HSE06 predicts that magnesium incorporated on the vanadium sublattice in tetragonal ZnV2O4 (1 in 8) (remark: doubtful: the run may have ended in a false, metastable or unconverged electronic or spin state) has a density of states within about 0.4 eV of the Fermi energy of 0.124 states/eV per atom and a spin polarisation near the Fermi level of 51.81 %. r²SCAN gives the neutral titanium vacancy (next to 2 C and 4 N) in Ti4CrCN4 (C2/m) (30-atom cell) (remark: not the ground state; doubtful: the average over energy may be far from the value at the Fermi level itself, and can even change the other way) a density of states within about 0.4 eV of the Fermi energy of 0.281 states/eV per atom. vdW-DF2 gives Li substituting for Ag (site 6 of 6) in Ag2Cu (P3m1) (1 in 24) a density of states within about 0.4 eV of the Fermi energy of 0.263 states/eV per atom. r²SCAN predicts that Ga2NAs (Cm) has a density of states within about 0.4 eV of the Fermi energy of 0.072 states/eV per atom. r²SCAN gives La6Ir2CoAu (R3) a density of states within about 0.4 eV of the Fermi energy of 0.776 states/eV per atom. PBEsol predicts that a neutral hafnium-on-phosphorus antisite in HfPd2P2 (P-3m1) (30-atom cell) has a density of states within about 0.4 eV of the Fermi energy of 0.469 states/eV per atom. HISS predicts that indium incorporated on the gold sublattice in YNiAu (P2_1/c) (1 in 8) has a density of states within about 0.4 eV of the Fermi energy of 0.457 states/eV per atom. HSEsol predicts that substitutional yttrium in α-elemental tin (Fd-3m) (1 in 32) (remark: doubtful) has a density of states within about 0.4 eV of the Fermi energy of 0.182 states/eV per atom. PBEsol predicts that a neutral C vacancy (site 1 of 5) in Ti3VWC5 (R3m) (40-atom cell) has a density of states within about 0.4 eV of the Fermi energy of 0.344 states/eV per atom. HISS gives Fe25Ir2 (R3m) (far pair) a density of states within about 0.4 eV of the Fermi energy of 0.387 states/eV per atom, a spin polarisation near the Fermi level of -48.13 % and a max. atomic spin moment ms of 3.071 Bohr magnetons. PBEsol predicts that Ca2LaYGa4Si2Ge2 (C2/m) has a density of states within about 0.4 eV of the Fermi energy of 0.362 states/eV per atom and a Ca2LaYGa4Si4–Ca2LaYGa4Ge4 mixing energy (C2/m endmembers as reference) of 3.157 meV per atom. HSE06 predicts that Rh2NiInB (P2/m) has a density of states within about 0.4 eV of the Fermi energy of 0.156 states/eV per atom. BEEF-vdW gives the neutral bismuth vacancy in La4BiAs2Te (P2/m) (32-atom cell) a density of states within about 0.4 eV of the Fermi energy of 0.540 states/eV per atom. HSEsol predicts that indium incorporated on the gold sublattice (6-fold site) in YPdAu4 (R3m) (1 in 16) has a density of states within about 0.4 eV of the Fermi energy of 0.367 states/eV per atom. r²SCAN+rVV10 gives Mn12SiGe3 (Pm-3m) (remark: doubtful: the cells may be in different spin or electronic states, so their differences needn't come from the stated change) a density of states within about 0.4 eV of the Fermi energy of 0.603 states/eV per atom, a spin polarisation near the Fermi level of 32.88 %, a max. atomic spin moment ms of 3.233 Bohr magnetons and a Mn3Ge–Mn3Si mixing energy (Fm-3m endmembers as reference) of -33.90 meV per atom. HSE06 gives rhenium incorporated on the tungsten sublattice in WMo2Al (P4_2/mmc) (1 in 8) a density of states within about 0.4 eV of the Fermi energy of 0.367 states/eV per atom. r²SCAN+SOC gives titanium incorporated on the zirconium sublattice (next to 3 Mg, 3 Sc and 6 Zr) in Mg3ScZr2 (C2/m) (1 in 12) a density of states within about 0.4 eV of the Fermi energy of 0.879 states/eV per atom. PBEsol predicts that yttrium incorporated on the titanium sublattice in Heusler TiCo2Al (1 in 8) has a density of states within about 0.4 eV of the Fermi energy of 0.583 states/eV per atom, a spin polarisation near the Fermi level of 35.46 %, a total spin magnetic moment of the cell of 6.676 Bohr magnetons and a max. atomic spin moment ms of 0.521 Bohr magnetons. PBEsol predicts that Ca2SiTe4 (Cmmm) has a density of states within about 0.4 eV of the Fermi energy of 0.316 states/eV per atom, a G_VRH of 16.62 GPa, a Young's modulus E in the Hill approximation of 42.23 GPa, an isotropic Poisson ratio (VRH) of 0.271, a longitudinal wave velocity of the polycrystalline aggregate of 3.451 km s⁻¹ and a shear sound speed (polycrystalline) of 1.935 km s⁻¹. HSE12 predicts that Pt4S2Se5Te (P3m1) has a density of states within about 0.4 eV of the Fermi energy of 0.166 states/eV per atom. HSE06 gives a neutral hafnium interstitial in Hf5Co2Au (I4/mcm) (32-atom cell) a density of states within about 0.4 eV of the Fermi energy of 0.623 states/eV per atom. r²SCAN gives tellurium incorporated on the antimony sublattice (site 3 of 3) in In8As3Sb5 (P-1) (10% Te) a density of states within about 0.4 eV of the Fermi energy of 0.490 states/eV per atom. PBEsol gives manganese incorporated on the palladium sublattice in Pd2NiTe4 (C2/m) (1 in 8) a density of states within about 0.4 eV of the Fermi energy of 0.585 states/eV per atom, a spin polarisation near the Fermi level of -4.48 %, a total spin magnetic moment of the cell of 2.786 Bohr magnetons and a max. atomic spin moment ms of 3.014 Bohr magnetons. r²SCAN gives Fr2KRuF6 (Fm-3m) a density of states within about 0.4 eV of the Fermi energy of 0.120 states/eV per atom, a spin polarisation near the Fermi level of -93.25 % and a max. atomic spin moment ms of 0.720 Bohr magnetons. r²SCAN+rVV10 predicts that SrAg2GaSn (I4mm) has a density of states within about 0.4 eV of the Fermi energy of 0.409 states/eV per atom. r²SCAN predicts that ZrVSe4 (P2/m) has a density of states within about 0.4 eV of the Fermi energy of 0.433 states/eV per atom, a spin polarisation near the Fermi level of 70.04 % and a max. atomic spin moment ms of 1.455 Bohr magnetons. optB88-vdW gives ScTi2Ru3 (P4/mmm) a density of states within about 0.4 eV of the Fermi energy of 0.388 states/eV per atom. HSE06+D3(BJ) gives a neutral platinum interstitial in V2Pt3Se5Te5 (P1) (30-atom cell) a density of states within about 0.4 eV of the Fermi energy of 0.198 states/eV per atom, a spin polarisation near the Fermi level of 8.73 %, a total spin magnetic moment of the cell of 6.139 Bohr magnetons and a max. atomic spin moment ms of 1.761 Bohr magnetons. rev-vdW-DF2 predicts that Pd3NiS8 (R-3m) has a density of states within about 0.4 eV of the Fermi energy of 0.244 states/eV per atom. HSE06 predicts that silicon incorporated on the carbon sublattice in La6In2CO (Fm-3m) (1 in 4) has a density of states within about 0.4 eV of the Fermi energy of 0.405 states/eV per atom. PBEsol gives ZrRuIr2 (P4/mmm) a density of states within about 0.4 eV of the Fermi energy of 0.954 states/eV per atom. vdW-DF2 gives tungsten incorporated on the plutonium sublattice in rock-salt plutonium selenide (1 in 16) a density of states within about 0.4 eV of the Fermi energy of 2.445 states/eV per atom, a spin polarisation near the Fermi level of 87.04 %, a total spin magnetic moment of the cell of 84.23 Bohr magnetons and a max. atomic spin moment ms of 5.482 Bohr magnetons.